Computed values

## reaction Ru(CH3)Cp(CO)2* → Ru(CH2)Cp(CO)2* + H* on Ru(0001) precovered with 7.5 CO per nm², 1.59 nm² cell
rev-vdW-DF2 results
remark: this method missed its lab check on clean surfaces' barriers
forward activation barrier from the adsorbed reactant: 0.36 eV
ETS relative to the gas-phase reactant: -2.18 eV
change in transition-state energy from the clean surface, with both energies relative to the gas: 0.34 eV

## SiH2I2* dissociation into SiHI2* and H* on Si-terminated NiSi2(111) with 8.7 preadsorbed Cl atoms per nm², 1.15 nm² cell
r2SCAN+rVV10//rev-vdW-DF2 results
remark: the same calculation in rev-vdW-DF2 missed its lab check on clean surfaces' barriers; the surface itself rearranges; the layer rearranges into a higher form than its reference, and a lower one may exist
forward activation barrier from the adsorbed reactant: 2.27 eV
ETS relative to the gas-phase reactant: 1.89 eV
change in transition-state energy from the clean surface, with both energies relative to the gas: 1.66 eV

## I atom transfer from adsorbed AlI4 to the Al-terminated Al3Ti(110) surface, leaving AlI3*
RPBE//rev-vdW-DF2 results
remark: a pose with a barely broken bond is lower
forward activation barrier from the adsorbed reactant: 0.56 eV

## reaction cyclo[CCCHCHCH]* → CHCHCHCC* on Al/Cu-terminated η2-CuAl(001) (axes b < c < a)
r2SCAN+rVV10//rev-vdW-DF2 results
remark: the same calculation in rev-vdW-DF2 missed its lab check
forward activation barrier from the adsorbed reactant: 1.86 eV

## dissociation of adsorbed SiBr2I into adsorbed SiBrI and Br on Mo/Si-terminated tetragonal MoSi2(110)
RPBE//rev-vdW-DF2 results
forward activation barrier from the adsorbed reactant: 0.08 eV

## reaction RhCp(CO)2* → RhCp(CO)* + CO* on Rh(211) precovered with 7.9 O per nm², 1.78 nm² cell
r2SCAN+rVV10//rev-vdW-DF2 results
remark: the same calculation in rev-vdW-DF2 missed its lab check on clean surfaces' barriers; the layer rearranges into a higher form than its reference, and a lower one may exist; an adsorbate's ring lies on the surface, and has nearly left its metal; the barrier may be too high, as the path starts above the reactants' lowest state; the slab's lower magnetic state isn't used
forward activation barrier from the adsorbed reactant: 0.64 eV

## dissociation of adsorbed CH3OH to adsorbed CH2OH and H on Sc/Si-terminated ScSi(010) (unit cell with c < a < b)
optB88-vdW//rev-vdW-DF2 results
remark: the same calculation in rev-vdW-DF2 missed its lab check
forward activation barrier from the adsorbed reactant: 1.18 eV
ETS relative to the gas-phase reactant: 0.18 eV

## Cl abstraction from adsorbed SiCl3N(C(CH3)(NCH3))(CH3), giving SiCl2N(C(CH3)(NCH3))(CH3)* and Cl*, on Ni/Si-terminated NiSi(010) (axes b < a < c)
r2SCAN+rVV10//rev-vdW-DF2 results
remark: the same calculation in rev-vdW-DF2 missed its lab check; a lower, chelated state may have been missed; the saddle is mainly another motion than the bond's breaking
forward activation barrier from the adsorbed reactant: 0.64 eV

## splitting of Hf(NH3)F* into HfF* + NH3* on the mixed hafnium/nitrogen-terminated HfN(100) surface
RPBE//rev-vdW-DF2 results
forward activation barrier from the adsorbed reactant: 0.94 eV

## dissociation of adsorbed CH3CH2OH into adsorbed CH2CH2OH and H on Cl-precovered Mo(110) (8.9 Cl atoms per nm²), 1.12 nm² cell
rev-vdW-DF2 results
remark: this method missed its lab check on clean surfaces' barriers; the layer rearranges into a higher form than its reference, and a lower one may exist
forward activation barrier from the adsorbed reactant: 1.75 eV
reverse reaction barrier with respect to separately adsorbed products: 0.75 eV
ETS relative to the gas-phase reactant: 1.49 eV

## CH3CH(CH2)NCHCNC(CH3)CH3* dissociation to CH3CH(CH)NCHCNC(CH3)CH3* + H* on the CoSi2(110) surface exposing both Co and Si
r2SCAN+rVV10//rev-vdW-DF2 results
remark: the same calculation in rev-vdW-DF2 missed its lab check
forward activation barrier from the adsorbed reactant: 0.49 eV

## RuCl4* dissociation into RuCl3* and Cl* on Al-terminated RuAl(100) with 16.7 preadsorbed H atoms per nm², 1.07 nm² cell
rev-vdW-DF2 results
remark: this method missed its lab check on clean surfaces' barriers; the layer rearranges into a higher form than its reference, and a lower one may exist; it may split as it lands
forward activation barrier from the adsorbed reactant: 0.74 eV

## surface reaction Al(CH2CHCH2)(CH3)_ads → Al(CH3)_ads + CH2CHCH2_ads on NiAl(100), Al termination
RPBE//rev-vdW-DF2 results
forward activation barrier from the adsorbed reactant: 0.12 eV

## surface reaction cyclo[C(CH3)(SiH)CHCHCHCH]* → cyclo[C(CH3)(Si)CHCHCHCH]* + H* over the Si-terminated (210) facet of HfSi (axes b < c < a)
rev-vdW-DF2 results
remark: this method missed its lab check
forward activation barrier from the adsorbed reactant: 0.58 eV

## cyclo[CH2CH2CH2CH2CH2CH2CHCH]* → cyclo[CH2CH2CH2CHCH2CH2CHCH]* + H* on Pt(111)
rev-vdW-DF2 results
remark: this method missed its lab check
forward activation barrier from the adsorbed reactant: 0.95 eV
ETS relative to the gas-phase reactant: -0.85 eV

## Si2Cl6* dissociation into SiCl2SiCl3* and Cl* on Si-terminated NbSi2(10-12) with 5.2 preadsorbed I atoms per nm², 1.53 nm² cell
RPBE//rev-vdW-DF2 results
remark: DFT didn't follow the whole path; the reactant is unbound in this method, so this means little
forward activation barrier from the adsorbed reactant: 2.08 eV

## Al(CH3)2ClI* dissociating to Al(CH3)2I* + Cl* on Al/Cu-terminated θ-CuAl2(101)
rev-vdW-DF2 results
remark: this method missed its lab check
forward activation barrier from the adsorbed reactant: 0.27 eV

## reaction C2H4* → 2 CH2* on Si-terminated PtSi(011) (axes b < a < c) precovered with 15.8 Si per nm², 1.58 nm² cell
rev-vdW-DF2 results
remark: this method missed its lab check on clean surfaces' barriers; the surface itself rearranges; the layer rearranges into a higher form than its reference, and a lower one may exist; the barrier may be too high, as the path starts above the reactants' lowest state; the search may have missed a lower arrangement of the layer
forward activation barrier from the adsorbed reactant: 2.39 eV

## reaction Al(CH3)* → Al* + CH3* on Al-terminated Al3Ta(110) precovered with 17.2 Al per nm², 1.4 nm² cell
optB88-vdW//rev-vdW-DF2 results
remark: the same calculation in rev-vdW-DF2 missed its lab check on clean surfaces' barriers; the saddle has no imaginary mode on a rigid slab
forward activation barrier from the adsorbed reactant: 0.70 eV
change in transition-state energy from the clean surface, with both energies relative to the gas: 0.00 eV

## reaction IrCp(CO)2* → IrCp(CO)* + CO* on Ir(111) precovered with 1.9 (Cp) per nm², 1.61 nm² cell
r2SCAN+rVV10//rev-vdW-DF2 results
remark: the same calculation in rev-vdW-DF2 missed its lab check on clean surfaces' barriers; an adsorbate's ring lies on the surface, and has nearly left its metal; the layer has a lower arrangement that the search missed
forward activation barrier from the adsorbed reactant: 0.11 eV

## AlBr2I* → AlBr2* + I* on the Al-terminated D0₂₃ ZrAl3(110) surface
rev-vdW-DF2 results
remark: this method missed its lab check; the saddle is mainly another motion than the bond's breaking
forward activation barrier from the adsorbed reactant: 0.04 eV
ETS relative to the gas-phase reactant: -2.45 eV

## the reaction AlH2(acac)* → AlH2* + acac* on Co(0001), acac: acetylacetonate
RPBE//rev-vdW-DF2 results
remark: the path may rise further; only an estimate, as no saddle converged; a reactant or product has no intact minimum; the reactant is unbound in this method, so this means little
forward activation barrier from the adsorbed reactant: 1.01 eV

## reaction AlH(EtCp)* → AlH* + (EtCp)* on Al-terminated Ni2Al3(10-11)
RPBE//rev-vdW-DF2 results
forward activation barrier from the adsorbed reactant: 0.67 eV

## decomposition of adsorbed SiHCl3 to adsorbed SiCl3 and adsorbed H on silicon-terminated Mo3Si(110) with 8.9 preadsorbed silicon atoms per square nanometer, 1.35 nm² cell
rev-vdW-DF2 results
remark: this method missed its lab check on clean surfaces' barriers
forward activation barrier from the adsorbed reactant: 0.40 eV
ETS relative to the gas-phase reactant: -0.07 eV

## reaction Si2Cl6* → 2 SiCl3* on Ni-terminated δ-Ni2Si(100) (axes b < a < c) precovered with 1.9 CH2CHCH2 per nm², 1.05 nm² cell
r2SCAN+rVV10//rev-vdW-DF2 results
remark: the same calculation in rev-vdW-DF2 missed its lab check on clean surfaces' barriers; the barrier may be too high, as the path starts above the reactants' lowest state; the layer rearranges into a higher form than its reference, and a lower one may exist
forward activation barrier from the adsorbed reactant: 2.22 eV
ETS relative to the gas-phase reactant: 1.00 eV

## adsorbed SiH2I2 → adsorbed SiH2I + adsorbed I on Co/Si-terminated CoSi(100) bearing 0.6 iPr-dad ligands per nm², 1.56 nm² cell, iPr-dad: 1,4-diisopropyl-1,4-diazabutadiene
optB88-vdW//rev-vdW-DF2 results
remark: the same calculation in rev-vdW-DF2 missed its lab check on clean surfaces' barriers; an adsorbed state may be short-lived; it may split as it lands
forward activation barrier from the adsorbed reactant: 0.15 eV

## reaction Zr(CH3)2(Cp)* → Zr(CH3)(Cp)* + CH3* on Si-terminated ZrSi2(021) (axes c < a < b)
RPBE//rev-vdW-DF2 results
forward activation barrier from the adsorbed reactant: 0.33 eV

## reaction SiH3N(CH3)2* → SiH2N(CH3)2* + H* on Si-terminated IrSi(011) (axes b < a < c) precovered with 5.1 F per nm², 1.57 nm² cell
rev-vdW-DF2 results
remark: this method missed its lab check on clean surfaces' barriers; it may split as it lands; only an estimate, as no saddle converged
forward activation barrier from the adsorbed reactant: 0.17 eV

## the reaction Al(N(CH3)2)* → Al* + N(CH3)2* on Al/Rh-terminated RhAl(110) precovered with 5.9 P per nm², 1.01 nm² cell
rev-vdW-DF2 results
remark: this method missed its lab check on clean surfaces' barriers; the surface itself rearranges; the barrier may be too high, as the path starts above the reactants' lowest state
forward activation barrier from the adsorbed reactant: 1.36 eV
reverse reaction barrier with respect to separately adsorbed products: 0.39 eV

## reaction SiBr* → Br* + Si* on Si-terminated Mo5Si3(110)
rev-vdW-DF2 results
remark: this method missed its lab check
forward activation barrier from the adsorbed reactant: 0.75 eV

## SiH2Cl* dissociation to SiH2* + Cl* on the Ti5Si3(0001) surface exposing both Si and Ti
RPBE//rev-vdW-DF2 results
remark: the program warned about an electronic state; the barrier may be too low, as DFT didn't follow the whole path
forward activation barrier from the adsorbed reactant: 0.54 eV

## reaction TaCp2N* → TaCp2* + N* on N-terminated ε-TaN(10-11)
optB88-vdW//rev-vdW-DF2 results
remark: the same calculation in rev-vdW-DF2 missed its lab check; an adsorbate's ring lies on the surface, and has nearly left its metal; the saddle has no imaginary mode on a rigid slab; the barrier may be far too high, as the path may not begin at the reactant's lowest pose
forward activation barrier from the adsorbed reactant: 1.58 eV